Simulation summary

r2SCAN+rVV10 predicts that a shorted capacitor of polar (Pca21) Hf0.5Zr0.5O2 (111) between Ru(0001) electrodes (6 cation planes thick, ordered alloy, hcp Ru strained to fit the film, abrupt single-domain model, polarization counted from cubic fluorite, with La in place of all the outermost cations and 1/2 O removed for each outermost cation at its top interface, polarized toward the top interface) (remark: not checked against measurements) has a ratio of the out-of-plane polarization in the middle of the film to that of the bulk of 116 %.